Calculated properties

PBEsol run on Q³ α-cristobalite SiO₂(101) surface (4.9 SiOH nm⁻²), band of the bend of OH bonded to B (mixed with the symmetric B-O stretch of OH bonded to B; the 3rd highest in wavenumber of 3 such; one mode per cell) at the reacting site before the step B-O-H* + Hf(NMe2)4 → B-O-Hf(NMe2)3* + HNMe2 (earlier: BCl3 binds at O-H and loses Cl as HCl, then H2O replaces the grafted group's Cl with OH, releasing HCl (twice)), 1.6 nm² cell (remark: such values missed their lab check in r2SCAN+rVV10) finished: harmonic wavenumber = 968 cm-1